HSE06 on r²SCAN geometries gives an In atom (bonded to 5 O at 2.10 to 2.27 Å) in InGaZnO4 with an amorphous structure (undefected host, quenched structure no. 3) (remark: such values missed their lab check, which had only other elements; a learned potential made the glass) a C_Q (e²qQ/h) of ¹¹⁵In of 97 MHz.
HSE06 on r²SCAN geometries gives an In atom (bonded to 6 O at 2.07 to 2.49 Å) in amorphous oxide with a metal composition of In:Ga:Zn = 4:1:1 (undefected host, quenched structure no. 4) (remark: such values missed their lab check, which had only other elements; a learned potential made the glass) a C_Q (e²qQ/h) of ¹¹⁵In of 229 MHz.